Computed values

rev-vdW-DF2 predicts that Si$_{2}$H$_{6}$ on Co/Si-terminated CoSi(100) with preadsorbed Cp (1.9 nm⁻²) (lateral cell area: 1.56 nm²) (remark: it may split as it lands) has a net Bader charge of the adsorbate of -0.13 e, a change in work function due to adsorption of 0.08 eV and a maximum harmonic vibrational wavenumber of the adsorbate of 2118 cm⁻¹.
r2SCAN+rVV10 gives the (10$\bar{1}$0) face of β-Si$_{3}$N$_{4}$ (4.5 NH$_{2}$ + 4.5 NH per nm²) after adsorption of 6.0 HCl per nm² (A = 1.32 nm² per surface cell) an E$_{HOMO}$ of the slab's top half (vs. vacuum level) of -5.57 eV and a vacuum-referenced CBM projected on the upper half of the slab of -1.00 eV.
r2SCAN+rVV10 on rev-vdW-DF2 geometries gives an ordered monolayer of the thiol C10H5F17S (R-SH → RS* + H*, R = 1H,1H,2H,2H-perfluorodecyl, H* on a surface anion) on bare monoclinic ZrO2(001) (3.73 molecules per nm², 1 per cell) (remark: this kind of calculation missed its lab check; such changes were mostly too negative; the surface may rebuild to a lower form) a ΔWF upon coating (vacuum-level offset, band bending not included) of 0.52 eV.
B3LYP-D4/C-PCM predicts that the first transition state in the aqueous oxidation of the Si-C bond of Si(OSiH3)2(OH)-CH3 (a cluster model of a low-k organosilicate) by H2O2 with F⁻ (3 further explicit waters, etchant at 1 mol/L, its parts already together, multistep oxidation; at this point: Si-O forms and H transfer) has a d(Si–C) for the bond to the leaving group of 1.863 angstrom, an abs(ν$_{imag}$) of 85 cm⁻¹, a d(Si–O) of the forming bond of 2.051 angstrom and a bond angle between the attacking and departing groups of 90 degrees.
LAK on r2SCAN geometries predicts that a Zn atom (bonded to 4 O; 3.45 Å from the defect) at an O vacancy (charge 0; the missing O was bonded to 1 In, 1 Ga and 1 Zn; nearest metals Ga at 1.4 Å, Zn at 1.6 Å, In at 2.1 Å, Zn at 3.3 Å and Zn at 3.4 Å) in amorphous In-Ga-Zn-O (In:Ga:Zn = 5:1:3) (remark: such values missed their lab check; a learned potential made the glass) has a C_Q (e²qQ/h) of ⁶⁷Zn of -20.5 MHz.
r2SCAN with HSE06 band edges + a polaron self-interaction correction predicts that Ba$_{\mathrm{Dy}}$ in C-type dysprosium(III) oxide (Wyckoff site 8a, coordination number 6 with O ligands, mean distance 2.28 Å, optimal growth conditions for this dopant, elemental-referenced chemical potentials -4.64 eV (Ba) and -7.83 eV (Dy)) (remark: the guest's 4f shell is frozen; not checked against measurements) has an energy of formation for net charge 0 with the electron chemical potential at the VBM of 2.28 eV.
r2SCAN+rVV10//rev-vdW-DF2 gives the reaction Ti(C6H6)2(g) + NH3(g) → TiN(s) + 2 C6H6(g) + 3/2 H2(g) (remark: this method missed its lab check, putting depositions too far uphill) a ZPE-uncorrected reaction energy (electronic energies only) of -2.85 eV, a Gibbs free energy change at 200 °C for gaseous reactants and products each at 1 bar of -3.91 eV, a Gibbs free energy change at 300 °C for gaseous reactants and products each at 1 bar of -4.07 eV and a Gibbs free energy change at 400 °C for gaseous reactants and products each at 1 bar of -4.23 eV.
PBEsol predicts that a single Co adatom on Ru(0001) with Ir in a quarter of its top layer (remark: the same calculation in r2SCAN+rVV10 missed its lab check on metal adatoms; the added element's arrangement is assumed) has an E$_{b}$ of the adatom relative to the free atom (negative = bound) of -4.721 eV.
r2SCAN on HSE06 geometries gives Zr on Si's site next to interstitial F in alpha-quartz SiO2 [P3221] (charge 0, spin 1/2, about C1 symmetry, nucleus: Si with 4 O at 1.60 to 1.67 Å, 1.67 Å from the atom with the most spin) an atomic spin population (Voronoi partitioning) of -0.011 electrons.
optB86b-vdW on r2SCAN geometries gives Cd solute in Ti (titanium) [P6$_{3}$/mmc] (remark: the same calculation in r2SCAN missed its lab check on differences between solutes; this route is in doubt) a Q$_{vac}$ (equilibrium, from the most stable site) of 2.62 eV.
HSE06 on r2SCAN+rVV10 geometries predicts that Mo-site-doped 2H-MoTe$_{2}$ (P63/mmc) with an atomic ratio Nb/(Mo + Nb) of 4.17% (5.4×10²⁰ cm⁻³) (bulk layered host at its undoped r2SCAN+rVV10 lattice constants, regularly spaced neutral dopants, without spin-orbit effects) (remark: not checked against measurements; the sampled k-points may miss some valleys) has an E$_{VBM}$ − E$_{F}$ of 0.130 eV and a height of the conduction-band minimum (CBM) above the Fermi energy of 1.265 eV.
r2SCAN predicts that a Ga atom (bonded to 5 O at 1.85 to 1.98 Å) in amorphous In-Ga-Zn oxide (In:Ga:Zn = 1:3:2) (defect-free, quenched sample 8) (remark: such values missed their lab check; a learned potential made the glass) has a ⁷¹Ga quadrupole coupling C_Q (eQV_zz/h) of 6.5 MHz and an asymmetry parameter η of the electric field gradient tensor of 0.47.
harmonic transition-state theory on r2SCAN+rVV10//rev-vdW-DF2 gives the reaction Ni(CH2CHCH2)(Cp)* → Ni(CH2CHCH)(Cp)* + H* on Ni/Si-terminated NiSi(111) precovered with 7.8 Ni per nm² (1.16 nm² cell) (remark: the same calculation in rev-vdW-DF2 missed its lab check on clean surfaces' barriers; an adsorbed state may be short-lived; the barrier may be far too high, as the path may not begin at the reactant's lowest pose; may be too fast, as any rise to the separated fragments isn't counted) a log10 of the forward rate constant in s⁻¹ at 200 °C of 2.0, a log10 of the forward rate constant in s⁻¹ at 300 °C of 3.9 and a log10 of the forward rate constant in s⁻¹ at 400 °C of 5.3.
r2SCAN predicts that tin on the gallium sublattice at the As-core 90° Shockley partial dislocation in GaAs (gallium(III) arsenide) [F$\bar{4}$3m] (Burgers vector 1/6⟨112⟩, line along ⟨110⟩, glide plane (111), core structure: glide set, with the double-period reconstruction, one defect per 16.0 Å of line) (remark: this method missed its lab check in Si; includes the potential of a charged line, which depends on the cell) has a defect–dislocation binding energy at E$_{F}$ = E$_{V}$ + 0.2 eV, positive for attraction of -0.07 eV and a defect–dislocation binding energy at E$_{F}$ = E$_{V}$ + 0.82 eV, positive for attraction of 1.31 eV.
HSE06 on r2SCAN geometries predicts that an O atom (bonded to 3 In; 3.47 Å from the defect) at an O vacancy with one H 2.6 Å away (charge -1; as H on metal; the missing O was bonded to 2 In and 2 Zn; the metals nearest to the vacant site are Zn at 1.6 Å, In at 1.9 Å, In at 2.1 Å, Zn at 2.5 Å and Zn at 3.5 Å) in amorphous In-Ga-Zn oxide (In:Ga:Zn = 2:1:1) (remark: such values missed their lab check; a learned potential made the glass; metals trap two of the electrons, and in HSE06 such forms are almost never as stable as charge +1) has a ¹⁷O quadrupolar coupling constant C_Q of 4.51 MHz.
r2SCAN ΔSCF predicts that a Ga atom (with a share of the trapped electrons; neighbours O at 1.91, 1.91 and 1.94 Å; nearest metal Ga at 2.49 Å; 2.48 Å from the defect) at an O vacancy holding one H (charge -1; as H on metal; the missing O was bonded to 3 Ga; nearest metals Ga at 1.6 Å, Ga at 1.8 Å, Ga at 2.5 Å, Ga at 3.4 Å and Ga at 3.6 Å) in amorphous In-Ga-O with In:Ga = 1:5 (remark: not checked against measurements; a learned potential made the glass; metals trap two of the electrons, and in HSE06 such forms are almost never as stable as charge +1; without the cell's charged background, about 0.2 eV higher per unit of positive charge) has a Ga 2p BE shift vs. mean Ga BE of the defect-free film of -0.62 eV.